{"compound": "AgFeF4", "space_group": "Cmcm", "system": "Mn substituting for Fe, 1 in 6", "method": "r²SCAN+rVV10", "remark": "not the ground state", "net spin moment of the cell [μB]": 29, "largest spin moment on one atom [μB]": 4.149}
{"compound": "In3N2P", "space_group": "Imm2", "system": "(100) surface, 7.4 Å film", "method": "HISS", "ionization potential [eV]": 5.95}
{"compound": "BaBePH", "space_group": "P3m1", "system": "(11-20) surface, 17.9 Å film", "method": "HISS", "electron affinity [eV]": 1.87}
{"compound": "In3Ga3P2As4", "space_group": "P3m1", "method": "DSH", "calculated widest gap near the Fermi level [eV]": 1.015, "calculated gap between filled and empty levels [eV]": 1.015}
{"compound": "Ba2AuCuAs2", "space_group": "P-6m2", "method": "PET-MAD-S 1.6 (machine-learned potential)", "volume [Å³ per atom]": 26.4}
{"compound": "AuAg5", "space_group": "P4/mmm", "system": "(110) surface, 6.1 Å film", "method": "r2SCAN meta-GGA", "surface energy [J/m²]": 1.04}
{"compound": "ordered SnS1.5Se0.5", "space_group": "Cm", "system": "2D sheet, 1 layer", "method": "DFT-LDA", "remark": "doubtful", "ionization potential [eV]": 6.63}
{"compound": "NaAlSe2", "space_group": "I4/mcm", "system": "(100) surface, 11.3 Å film", "method": "HSE06 hybrid DFT", "ionization potential [eV]": 6.73}
{"compound": "Al8P5Bi2As", "space_group": "Pm", "method": "MACE-MPA-0 (machine-learned potential)", "shear modulus (Hill average) [GPa]": 31.06, "Young's modulus (Hill average) [GPa]": 81.96, "highest zone-centre vibration of the computed cell [cm⁻¹]": 429.3, "energy of mixing from Al8P5As3 and Al8P5Bi3 in the Pm structure [meV/atom]": 21.58, "Poisson's ratio (Hill average)": 0.320, "longitudinal speed of sound in a polycrystal [km/s]": 5.530}
{"compound": "ThFe2Ge2", "space_group": "I4/mmm", "measured": "a = 4.102, c = 10.166 Å (ThCr2Si2 type, powder, X-ray diffraction)", "method": "r2SCAN meta-GGA", "lattice constant a [Å]": 4.114, "lattice constant c [Å]": 9.763}
{"compound": "CaHOAt", "space_group": "C2/m", "method": "LAK", "hole mass (harmonic mean over directions) [m_e]": 0.707}
{"compound": "Hf5W4", "space_group": "I4/mmm", "method": "OFR2", "density of states within about 0.4 eV of the Fermi level [states/eV per atom]": 1.118}
{"compound": "Cs4In2S5", "space_group": "P-1", "system": "Ba_Cs (3-fold site), 1 in 16", "method": "PBEsol+D3(BJ)", "remark": "doubtful: it includes the strain energy of another functional's geometry", "substitution energy [eV]": 0.06}
{"compound": "NiTaO4", "space_group": "I41md", "system": "(110) surface, 9.3 Å film", "method": "PBEsol+U", "remark": "doubtful: it includes the strain energy of another functional's geometry", "surface energy [J/m²]": 0.96}
{"compound": "Sc8RuCu2", "space_group": "P-1", "method": "r2SCAN meta-GGA", "density of states within about 0.4 eV of the Fermi level [states/eV per atom]": 0.718}
{"compound": "ZrTiSnS6", "system": "Br_S (site 1 of 2) in a sheet, 1 in 24", "method": "TM", "remark": "doubtful: it includes the strain energy of another functional's geometry", "substitution energy [eV]": -0.58}